Calculated properties

| compound | symmetry | system | theory | remark | net spin magnetisation per cell [μB] | maximum site-projected spin moment [μB] |
|---|---|---|---|---|---|---|
| α-quartz SiO2 | P3221 | N at the O position, x_N = 16.7% | DFT (PBE) | - | 1 | 0.714 |
| Hf2GeSiO8 | I-4 | neutral Hf vacancy (site 1 of 2), 24-atom cell | vdW-DF-cx | - | 4 | 0.744 |
| tetragonal ordered Ge0.5Si2.5N4 | I-4 | Al at the Si position (site 2 of 2), 1 of 10 replaced | revPBE | - | 1 | 0.101 |
| M'-type YTaO4 | - | neutral antisite Y on the Ta sublattice, supercell size: 24 atoms | DFT (PBE) | - | 2 | 0.436 |
| cubic CsAlO2 | Fd-3m | Zn at the Al position, 1 of 8 replaced | PBEsol+D3 | doubtful: a missing or small moment may come from starting with too little spin, or none | 0.000 | 0.000 |
| beta-Si3N4 | P63/m | Ga substituting for Si, 16.7% Ga | DFT (PBE) | doubtful | 0.268 | 0.045 |
| In5GaP4As2 | P1 | neutral As vacancy (next to 4 In), 24-atom cell | DFT (PBEsol) | doubtful | 0.186 | 0.022 |
| orthorhombic Li4H3ZnN3 | Imm2 | C at the N position (site 1 of 2), x_C = 16.7% | revPBE | - | 1 | 0.213 |
| trigonal ordered Sc0.5Al0.5N | P-3m1 | Ti at the Sc position (site 1 of 2), 1 of 12 replaced | PBE0 | doubtful | 0.333 | 0.075 |
| In3GaSe4 | P3m1 | Zn substituting for Ga, 1 in 4 | PBE+D3(BJ) | doubtful: the moment doesn't fit the electron count, so bands are partly filled on this k-mesh | 0.555 | 0.032 |
| rhombohedral ordered Al1.5Ga0.5O3 | R3 | neutral missing Al atom (site 3 of 3), supercell size: 40 atoms | PBE+D3 | - | 3 | 0.247 |
| rhombohedral NiO | R-3m | neutral interstitial H atom, supercell size: 28 atoms | LAK | - | 0.998 | 1.585 |